Computed values

* Pt2Se3Te [P2/m], freestanding sheet, layer count 2: BEEF-vdW work function Φ 5.14 eV
* MoCo5Pt6 [Immm], (001) surface plane, 11.3 Å slab: PBEsol work function Φ 5.18 eV
* hexagonal yttrium disilicide, (10-11) surface plane, 10.4 Å slab: r2SCAN+SOC work function Φ 4.00 eV; vs lab value: YSi2 (phase not stated): work function 3 eV
* Ti6In2N [P-3m1], (10-10) surface plane, 15.3 Å slab: r2SCAN work function Φ 4.22 eV
* NaTiS2, (11-20) film, about 10 Å thick: TM work function Φ 3.56 eV
* SrAg2Al2 [P4/nmm], (110) surface plane, 6.6 Å slab: r2SCAN work function Φ 3.51 eV
* thallium aluminum molybdate [P-3m1], (10-10) surface plane, 4.8 Å slab: TASK work function Φ 4.49 eV
* K2N2Cl [C2/m], (010) surface plane, 6.3 Å slab: PBEsol work function Φ 1.80 eV